Computed values

single Mo adatom on the Cu(100) surface alloy with 25 at.% Si in the outermost layer by GGA-PBEsol (remark: the same calculation in r2SCAN+rVV10 missed its lab check on metal adatoms; the adatom is metastable, as it's lower once it enters or rearranges the surface; functionals disagree on its spin; the added element's arrangement is assumed) => adatom adsorption energy, E_ads = E(slab+atom) − E(slab) − E(atom) -3.426 eV
single Cu adatom on the Ru(0001) surface alloy with 25 at.% Au in the outermost layer by RPBE (remark: the same calculation in r2SCAN+rVV10 missed its lab check on metal adatoms; the added element's arrangement is assumed) => adatom adsorption energy, E_ads = E(slab+atom) − E(slab) − E(atom) -2.693 eV